Sr4N2S (space group Cmcm), holes; r2SCAN + spin-orbit coupling (remark: The undoped crystal's own electrons and holes change the coefficient by 10 μV/K or more up to 10¹⁹ per cm³ at 900 K, and the second set's often at heavier doping and lower temperature too. Those values, of which some even have their sign reversed, hang on the gap, and on giving electrons and holes the same relaxation time. r2SCAN usually makes a gap too narrow. HSE06 gives these bands a gap of 1.32 eV); thermopower S with 1e+18 carriers/cm³ at room temperature 555 μV K⁻¹; thermopower S with 1e+19 carriers/cm³ at room temperature 358 μV K⁻¹; thermopower S with 1e+20 carriers/cm³ at room temperature 173 μV K⁻¹; thermopower S with 1e+21 carriers/cm³ at room temperature 64 μV K⁻¹
Sr6Mn5O15 (space group R32), at 300 K; r2SCAN+U; lattice thermal conductivity κL of an individual 100 nm crystallite along the a axis 1.2 W/(m·K); phonon thermal conductivity in the b direction inside one 100 nm grain 1.2 W/(m·K); phonon thermal conductivity in the c direction inside one 100 nm grain 3.1 W/(m·K)